First-principles data

Q: What does hybrid DFT (HSE06) give for diffusion of interstitial Au in 4H-SiC (path: the lowest for long-range travel within one plane, charge -1) (remark: a rival form or path lies close; not checked against measurements)?
A: The lowest principal value of the saddle's elastic dipole less the ground state's orientation average (positive if it expands the crystal) is -5.4 eV, the middle principal value of the saddle's elastic dipole less the ground state's orientation average (positive if it expands the crystal) is 4.5 eV and the highest principal value of the saddle's elastic dipole less the ground state's orientation average (positive if it expands the crystal) is 17.8 eV.